Task: estimate the r²SCAN result for Sr2ScMg3Sn4 (space group P-4m2).
Answer: interband ε2 (3 eV) 14 and interband ε2 (5 eV) 5.5

Task: estimate the r²SCAN result for MoNi6Cu (space group P4/mmm).
Answer: interband ε2 (3 eV) 16 and interband ε2 (5 eV) 6.2